Calculated properties

* MgPtSn (F-43m): r2SCAN+SOC formation energy per atom -0.71 eV/atom
* Ti3NbCN3 (Pmm2): r2SCAN DOS near EF (about ±0.2 eV) 0.382 states/eV per atom
* TiNb2V (F-43m): PBEsol V/N 16.1 Å^3/atom
* Ca5Pd (P-62m): HSE06 (remark: without LO-TO splitting) ω_max(Γ) 202 cm-1